Computed values

| Compound | Space group | Case | observed | Method | Remark | Result |
|---|---|---|---|---|---|---|
| Fe1 Ta2 V1 | P4/mmm, No. 123 | point defect Co_{Fe}, 1-in-8 replacement | - | r2SCAN | doubtful | D(E) averaged from about 0.4 eV below to about 0.4 eV above E_F 0.742 states/eV per atom; spin polarisation in the vicinity of the Fermi level -17.77 %; total spin moment m_s of the cell 1.609 μB; largest local spin magnetic moment μ_spin 1.429 μB |
| Mo2 Nb3 W1 | - | film with its surfaces parallel to the (001) planes, ~14 Å thick ({110} of the parent cubic lattice) | - | HSE06 | - | calculated energy gap 0.0 eV |
| Sr2FeGa3 | P63/mmc | Ni substituting for Fe, 1 in 6 | - | PBEsol+DMFT | not the ground state | maximum long-time d-shell magnetic moment in the paramagnetic phase 1.711 μB; largest unscreened (instantaneous) d-shell local moment 2.272 μB |
| dizirconium silicide | P-62m, No. 189 | - | Zr2Si (Al2Cu type, I4/mcm): density 6.04 g/cm³ | r2SCAN | - | lattice constant a 7.382 angstrom; c lattice constant 3.782 angstrom; density 5.876 g/cm3; average distance from each atom to its closest neighbor 2.787 angstrom; shortest interatomic distance 2.675 angstrom |
| LaRu2Ge2 | I4/mmm | (100) surface, 6.4 Å film | - | LDA | - | D(E) averaged from about 0.2 eV below to about 0.2 eV above E_F 0.797 states/eV per atom |
| Au2 Nb1 | P6/mmm, No. 191 | point defect Ti_{Au}, 1-in-18 replacement | - | PET-OMat-S (machine-learned potential) | - | energy of substitution 0.5 eV |
| Nb1 Pd1 Zr2 | P4/mmm, No. 123 | point defect Zr_{Pd}^×, 32-atom supercell | - | PBEsol | - | D(E) averaged from about 0.4 eV below to about 0.4 eV above E_F 0.979 states/eV per atom |
| Ag9 Cu1 | P4/m, No. 83 | (110) surface, 9.0 Å slab | - | SCAN+rVV10 | - | D(E) averaged from about 0.2 eV below to about 0.2 eV above E_F 0.294 states/eV per atom |
| F2 O1 Pt1 | Pca21, No. 29 | nanosheet, 2-layer | - | HSE06+D3 | - | calculated lowest direct bandgap 2.423 eV |
| Ge4 Mn1 Se5 | I4, No. 79 | - | - | PBEsol | - | largest local spin magnetic moment μ_spin 4.076 μB |
| Ga2 In1 P3 | C2, No. 5 | (100) surface, 11.8 Å slab | - | HISS+SOC | - | ionization energy 5.9 eV |
| Au1 Ba1 La1 Te3 | Cmcm, No. 63 | - | - | r2SCAN | - | lattice constant a 4.588 angstrom; unit-cell edge length b 15.20 angstrom; c lattice constant 11.87 angstrom |
| F2 O6 P2 Ti1 | P-3, No. 147 | nanosheet, 1-layer | - | vdW-DF3-opt2 | - | ionization energy 8.8 eV |
| Bi3 S6 Sb1 | - | film with its surfaces parallel to the (110) planes, ~8 Å thick, indexed on the ordered crystal's axes, outermost S replaced by Se | - | HSEsol | - | calculated lowest direct bandgap 1.142 eV |
| MgPb3SnS5 | R3m | (11-20) surface, 6.1 Å film | - | HSE06 | - | E_vac − E_CBM 3.7 eV |
| Ag2 Ga1 Y8 | C2/m, No. 12 | (110) surface, 9.8 Å slab | - | r2SCAN | - | work function Φ 2.9 eV |